Simulation summary

Formula & Symmetry & Case & Theory & Remark & Result \\
\hline
Cu6ZnGa & P-6m2 & - & hybrid DFT (HSE06) & - & density of states within about 0.4 eV of the Fermi energy 0.235 states/eV per atom \\
Co$_{2}$Cu$_{4}$Ba$_{4}$O$_{4}$SeS$_{3}$ & No. 38 & - & DFT (r2SCAN) & doubtful & average volume per atom 17.5 Å3/atom \\
AgCsBr$_{2}$ (001) surface & No. 129 & 10.1 Å thin film & PBEsol+D3(BJ) & doubtful: it includes the strain energy of another functional's geometry & specific surface energy 0.21 J/m^2 \\
ordered HfTa$_{2}$Si$_{1.5}$Ge$_{0.5}$ & No. 38 & - & DFT (r2SCAN) & - & average volume per atom 16.4 Å3/atom \\
ordered GeS$_{0.25}$Se$_{0.5}$Te$_{0.25}$ & No. 6 & 2D slab, 2 ML & DFT (LDA) & doubtful & VBM depth below vacuum 4.86 eV \\
Pt$_{3}$Pd$_{2}$Te & No. 12 & - & DFT (PBEsol) & doubtful: the average over energy may be far from the value at the Fermi level itself, and can even change the other way & density of states within about 0.4 eV of the Fermi energy 0.721 states/eV per atom \\
Ga$_{2}$Ta$_{4}$C & - & slab model of the (100) surface, thickness: approx. 7 Å, indexing: ordered cell, substitution: Zr for outermost Ta & DFT (r2SCAN) & - & calculated band gap 0.00 eV \\
LaScGa2 & P4/mmm & Li substituting for Ga, 5% Li & DFT (r2SCAN) & - & a-axis length 3.555 Å; lattice parameter c 7.122 Å; avg. dopant–NN distance (13 neighbors) 3.208 Å; ΔV$_{atom}$/V$_{atom}$ 0.239 % \\
NiPdK$_{2}$H$_{6}$ & No. 164 & neutral interstitial Ni (Ni$_{i}$), 30-atom cell, chemical potentials of the pure elements & DFT (PBEsol) & - & formation energy E$_{f}$ 1.29 eV \\
HgTl$_{2}$SiTe$_{4}$ & No. 121 & - & PET-OMat-S (machine-learned potential) & - & elastic tensor component C$_{44}$ 4.62 GPa; ν$_{VRH}$ 0.342; polycrystalline P-wave velocity 2.045 km/s; polycrystalline transverse sound velocity 1.001 km/s; θ$_{D}$ from elastic constants 103.9 K \\
BiCu$_{3}$O$_{4}$ & No. 223 & S dopant on an O site (S$_{O}$), 1 out of 16 & hybrid DFT (HSE06) & doubtful: it includes the strain energy of another functional's geometry & substitution energy E$_{sub}$ 1.46 eV \\
AlAuCaSr (110) surface & No. 38 & 9.4 Å thin film & r2SCAN+D3(BJ)+SOC & - & WF 3.02 eV \\
SnZrS$_{4}$ & No. 11 & 2D slab, 1 ML & DFT (LDA) & - & energy of cleavage 0.25 J/m^2 \\
Ti2TaMn & P4/mmm & (110) surface, 4.2 Å film & MACE-MPA-0 (machine-learned potential) & - & specific surface energy 1.89 J/m^2 \\
NbK$_{3}$Se$_{2}$Te$_{2}$ (110) surface & No. 42 & 8.1 Å thin film & hybrid DFT (HSE06) & - & specific surface energy 0.16 J/m^2 \\
Sn$_{4}$PbS$_{5}$ (100) surface & No. 79 & 13.7 Å thin film & DFT (r2SCAN) & - & VBM depth below vacuum 4.40 eV \\